When the Hf4AuSnN2 (11-20) surface (P-6m2) (6.5 Å slab) is calculated with r²SCAN+SOC, the E_vac − EF is 3.69 eV.
When Sc2RuBi (P4/mmm) is calculated with DFT (LDA) (remark: doubtful: it includes the strain energy of another functional's geometry), the ΔEf is -0.55 eV per atom.
We ran optB88-vdW on the barium zinc oxide (110) surface (Pna2_1) (9.6 Å slab) and found that its electron affinity χ is 1.60 eV.
We ran DFT-r2SCAN on bromine substituting for oxygen (Br_O) in tetragonal zircon bismuth vanadium tetraoxide (I4_1/amd) (site fraction 1/24) and found that its ΔE_sub is 3.39 eV.
When a neutral barium vacancy defect (Vac_Ba) in EuGe2-type barium silicide (27-site supercell) is calculated with AM05, the density of states within about 0.4 eV of the Fermi energy is 0.393 states/eV per atom.
When neutral antisite tin on the bismuth sublattice (Sn_Bi) in Au2In2SnBi (R3m) (24-site supercell) is calculated with HISS, the density of states within about 0.4 eV of the Fermi energy is 0.311 states/eV per atom.
When CdHg6SeS6 (Imm2) is calculated with DFT-r2SCAN, the K0 is 57 GPa.
We ran GAM on the Nb4SiBi2 (101) surface (I4/mcm) (11.1 Å slab) (remark: doubtful: it includes the strain energy of another functional's geometry) and found that its surface energy σ is 1.90 J m-2.
We ran r²SCAN+SOC on lanthanum substituting for barium (La_Ba) in BaAg6P2 (P4/mmm) (site fraction 1/4) and found that its density of states within about 0.4 eV of the Fermi energy is 0.302 states/eV per atom.
When Y5P4S (I4/m) is calculated with DFT-r2SCAN, the ΔEf is -2.04 eV per atom.
When HfZr2S3Se3 (Cm) is calculated with vdW-DF2, the theoretical band gap Eg is 0.69 eV.
When a sheet of V3S2 (I4/mmm) (1 layer) is calculated with HSE06+D3(BJ), the E_vac − EF is 4.29 eV.
We ran Stillinger-Weber (force field) on the Hg3ZnTe4 (11-20) surface (R3m) (11.3 Å slab) and found that its surface energy σ is 0.47 J m-2.
When a (001) thin film of MoCoGe (film thickness ~14 Å, plane indexed on the ordered lattice, Hf replacing the outermost Mo atoms) is calculated with DFT-PBEsol, the average nearest-neighbor distance is 2.411 angstrom, the distance between the outermost atomic planes is 12.93 angstrom and the distance from a substituted site to the nearest host atom in the film is 2.628 angstrom.
When the (11-20) surface of RbCaCO3F (P-6m2) (7.7 Å film) is calculated with SevenNet-0 (machine-learned potential), the surface energy σ is 0.41 J m-2.
When the (100) surface of CaHOF (Pmn21) (5.3 Å film) is calculated with DFT-r2SCAN, the ionization potential (IP) is 5.35 eV.
We ran vdW-DF-cx on a (010) thin film of Sr2Zn3O5 (film thickness ~8 Å, plane indexed on the ordered lattice) and found that its theoretical smallest direct gap is 1.878 eV.
When Zn5S4Te (I-4) is calculated with MACE-MPA-0 (machine-learned potential), the volume per atom is 21.8 Å3/atom.
When the Ti2GeN (11-20) surface (R-3m) (7.5 Å slab) is calculated with DFT-PBEsol, the density of states within about 0.2 eV of the Fermi energy is 0.695 states/eV per atom.
When the Cd4HgSeTe4 (100) surface (Imm2) (4.5 Å slab) is calculated with HSEsol, the theoretical band gap Eg is 2.51 eV.
We ran DFT-r2SCAN on manganese substituting for niobium (Mn_Nb) in cubic double perovskite strontium aluminum niobate (site fraction 1/4) and found that its a-axis lattice constant is 7.747 angstrom, its average bond length at the dopant site (6 nearest neighbors) is 1.919 angstrom and its volume change per atom is -1.625 %.
We ran PBEsol+D3(BJ) on the Cs2PbZn2S4 (010) surface (C2/m) (4.0 Å slab) (remark: doubtful: it includes the strain energy of another functional's geometry) and found that its surface energy σ is 0.56 J m-2.
When hafnium diantimonide (P4/nmm) is calculated with DFT-PBEsol, the density of states within about 0.4 eV of the Fermi energy is 0.344 states/eV per atom.
When CoNiSnSb (Pmma) is calculated with SevenNet-0 (machine-learned potential), the ΔEf is -0.20 eV per atom.